InAlSb2 in F-43m / LDA (remark: doubtful: it includes the strain energy of another functional's geometry) / enthalpy of formation -0.11 eV per atom
Y4Sb2Te3 in P-43m / PET-OMat-S+D3(BJ) (machine-learned potential) / average volume per atom 39.1 Å^3/atom
β-tridymite SiO2 in P63/mmc, -1% uniaxial strain along [1-100] / Tersoff (force field) / energy relative to the unstrained structure 0.412 meV per atom / longitudinal stress in uniaxial tension (+) or compression (−) -0.756 GPa
cubic calcium zirconate / GW (G0W0@PBEsol) / computed band-gap energy 4.97 eV
Ni2GeSi in Pmn21 / PET-OMat-S (machine-learned potential) / bulk modulus B 148 GPa
WZ aluminum arsenide, +1% biaxial strain parallel to (0001) / PBE / lattice parameter a 4.084 Å / unit-cell parameter c 6.618 Å / D_calc 3.540 g cm⁻³ / mean nearest-neighbour (NN) spacing 2.492 Å / shortest As nearest-neighbour distance 2.492 Å / longest As–neighbour distance in the first coordination sphere 2.496 Å; vs experiment: unstrained AlAs (phase not stated): density 3760 kg/m³ (4 K)
stannite CZTS, +2.4% biaxial strain parallel to (100) / r2SCAN / energy relative to the unstrained structure 5.445 meV per atom / average of the two in-plane principal stresses (tension taken as positive) 1.882 GPa
HgCdSe2 in P3m1, +3% shear strain between [1-100] and [0001] / PBE / computed band-gap energy 0.00 eV